Immm Ti3B4(001)/Pnma Ca2Ge(100) by r2SCAN+rVV10 => shortest distance across 2.29 Å, interface dipole 1.98 eV
Fddd BaAu2P4(001)/F-43m ScAuSn(110) by r2SCAN+rVV10 => shortest distance across 2.54 Å